Formula, Space group, Method, Density [g/cm³], Mean distance to the nearest neighbour [Å], Lattice constant a [Å], Lattice constant b [Å], Lattice constant c [Å], Mean distance from Se to its 3 nearest neighbours [Å]
Au6CdZrSe4S2, "P1, No. 1", DFT (PBEsol), 8.927, 2.459, 7.574, 7.694, 7.774, 2.551